formula, case, functional, remark, adsorption energy E_ads (negative = exothermic) [eV]
Ti(OiPr)4 adsorbed on bare β-Si3N4(0001), "coverage 0.67 per nm², intact", ωB97M-V//r²SCAN+rVV10, "not checked against measurements; the surface is metastable, as it has a lower form", -6.58